Computed values

Mg13Mn [C2/m] was studied in PET-OMat-S (machine-learned potential) (remark: not the ground state), where its incompressibility equals 34 GPa.
A neutral Tc-on-Cl antisite in CoTcCl6 [P-31m] (24-atom cell) was studied in HSE03, where its largest local magnetic moment (spin contribution) equals 2.637 μB.
Within LDA, monoclinic Fe3Pt6MnNi2 [C2/m] (remark: not the ground state; doubtful: it includes the strain energy of another functional's geometry) is found to have an alloy formation enthalpy from the P4/mmm parent compounds FePt2Ni and FePt2Mn of 4.305 meV atom⁻¹.
Within HISS, a sheet of MoTe2 [P-6m2] (2 layers) (remark: doubtful) is found to have an average electron effective mass of 0.45 m₀.
The (010) surface of WTiO4 [P21212] (9.9 Å film) was studied in r²SCAN, where its surface energy per unit area equals 0.84 J/m².
Within TASK, tetragonal Ti2Rh [I4/mmm] is found to have a mean density of states in a window of roughly ±0.4 eV centred on E_F of 0.516 states/eV per atom.
The neutral P_i defect in monoclinic CaGeP2O8 [C2/c] (48-atom host supercell) was studied in optB86b-vdW, where its net spin magnetisation per cell equals 1 μB and its largest local magnetic moment (spin contribution) equals 0.385 μB.
an orthorhombic SnSeTe(010) slab [Pnma] (4.0 Å thick) was studied in rev-vdW-DF2 (remark: doubtful: it includes the strain energy of another functional's geometry), where its surface energy per unit area equals 0.32 J/m².